Simulation summary

PBEsol+DMFT run on Cs2MoF5 (cesium molybdenum fluoride) (space group P4/mmm, No. 123) finished: maximum long-time d-shell magnetic moment in the paramagnetic phase = 2.856 μ_B, largest unscreened (instantaneous) d-shell local moment = 2.951 μ_B
HLE17 run on SrNaSbCl6 (space group P312, No. 149), constrained to the NaCaSbCl6 lattice (remark: doubtful) finished: hole effective mass m_h* harmonically averaged over directions = 1.715 m_0
HSE06 run on La2Sn2O7 (space group Fd-3m), +0.75% shear strain between [001] and [110] finished: mean nearest-neighbour distance = 2.140 Å, minimum first-shell distance around La = 2.314 Å, maximum first-shell La–neighbour separation r_max = 2.633 Å
LDA run on Fe6Si3N2 (space group R-3m, No. 166), at p = 6 GPa finished: net spin moment = 0.28 μB/atom
r2SCAN run on Y-Ag-Zn compound Y4Ag3Zn (space group P4/mmm, No. 123), under biaxial strain of +2% in the (001) plane finished: ε_⊥ (normal to the (001) plane) = -1.998 %
PBEsol run on Zn3GeS2Se2 (space group Cmmm, No. 65) finished: density of states N(E) averaged over approximately E_F ± 0.2 eV = 0.126 states/eV per atom, VRH shear modulus G = 43.22 GPa, isotropic Young's modulus in the Voigt–Reuss–Hill (VRH) scheme = 110.7 GPa, ν_VRH = 0.280, v_L (polycrystal) = 4.978 km/s, shear sound speed (polycrystalline) = 2.750 km/s
HSE06 run on SrB2S4 (space group I4/m) finished: theoretical VBM–CBM gap = 3.83 eV
r2SCAN run on K4Ta3NbO12 (space group Im-3m) finished: electron band mass = 0.42 m_0
PBEsol run on Pt3PdGe4 (platinum palladium germanide) (space group Pm, No. 6) finished: frequency of the lowest Γ-point optical mode (negative values denote imaginary frequencies) = 61.11 cm-1
MS2 run on TlBa2PCl2 (space group P-6m2, No. 187), under biaxial strain of +3% in the (0001) plane finished: mean atomic volume = 36.2 Å³/atom
HSE06 run on Rh4P4Se3S (space group R3, No. 146) finished: theoretical VBM–CBM gap = 1.96 eV
rVV10 run on CF2OS (space group P21/c, No. 14), -2.25% biaxial strain parallel to (010), zero out-of-plane strain finished: electron band mass = 3.30 m_0